Q: What does DD-PBE0 on HSE06 geometries give for a defect pair of N at the O position and Ga at the In position in bixbyite diindium trioxide in Ia-3 (charge +2, spin 1/2, on the In site with 6 O at a mean 2.19 Å, about C1 symmetry, nucleus: In with 6 O at 2.10 to 2.26 Å, 3.15 Å from the atom with the most spin)?
A: The C_Q(¹¹⁵In) is 193 MHz and the net spin within the atom's Voronoi cell is 0.006 electrons.